Within DFT (PBEsol), LiSc2Cd4Al (space group P4/mmm) is found to have a formation energy of -0.26 eV per atom. lithium alanate (space group I-4, tetragonal) was studied in r2SCAN, of the electrons alone, at long wavelengths, where its refractive index equals 1.494 and its birefringence equals 0.015. Within r2SCAN+rVV10, CaCuZnP2 (space group P3m1) is found to have a volume of 17.9 Å³ per atom. LuReC2 (space group P63/mmc, hexagonal) was studied in r2SCAN meta-GGA, where its spin polarisation of the current, negative for the minority spin equals 0.0 %, its lowest plasma frequency of any direction equals 0.27 eV, its highest plasma frequency of any direction equals 3.14 eV, its resistivity times mean free path equals 48.4 10⁻¹⁶ Ω m², its resistivity times mean free path, along the best axis equals 32.4 10⁻¹⁶ Ω m² and its Fermi velocity equals 6.28 10⁵ m/s. Within r2SCAN+rVV10, BiI2Br (space group C2/m) is found to have a density of 5.49 g/cm³, an energy above competing phases of 34 meV/atom and a cohesive energy of 2.31 eV/atom. Ni3Sn (space group P63/mmc) was studied in r2SCAN meta-GGA, where its Fermi velocity equals 3.93 10⁵ m/s. NdNiAs2 (space group P4/nmm, tetragonal) was studied in r2SCAN meta-GGA, where its density equals 7.50 g/cm³, its energy above competing phases equals 62 meV/atom and its states at Fermi level equals 0.80 per eV per atom. Within r2SCAN meta-GGA, NbMn2B4 (space group Immm, orthorhombic) is found to have a volume of 8.9 Å³ per atom. Hf2In5 (space group P4/mbm, tetragonal) was studied in r2SCAN+rVV10, where its volume equals 22.9 Å³ per atom. BaSrCu4O4 (space group I-4m2) was studied in r2SCAN meta-GGA, where its density-of-states mass of the electrons equals 0.43 mₑ, its electron mass in the lightest direction equals 0.32 mₑ, its electron mass in the heaviest direction equals 0.84 mₑ, its electrons' distance to the next band at their edge equals 0.30 eV, its density-of-states mass of the holes equals 8.27 mₑ and its hole mass in the lightest direction equals 2.96 mₑ. Within DD-r2SCANH with spin-orbit coupling, ZnGa2TiN4 (space group P3m1, trigonal) is found to have a calculated band gap of 2.16 eV. Within r2SCAN+D4, paraelectric antimony sulphoiodide is found to have a calculated Kane energy of the transition across the least direct gap of 0.21 eV.